Simulation summary

| Crystal | Case | Method | Length of the new O-H bond in the product [Å] |
|---|---|---|---|
| α-cristobalite SiO2(101) at a single-silanol coverage of 4.9 groups/nm² | etch step (*O)SiCl3 + HF(g) → *OH + SiCl3F(g) (HF breaking the last Si-O back bond; once the site has reacted with 2 HCl), 1.63 nm² cell | r2SCAN+rVV10 | 0.98 |